ordered Zr$_{0.5}$Ti$_{0.5}$Cr$_2$ (F$\bar{4}$3m) by r2SCAN → nearest neighbours (Cr–Cr) 2.51 Å, nearest neighbours (Ti–Cr) 2.95 Å, nearest neighbours (Zr–Cr) 2.95 Å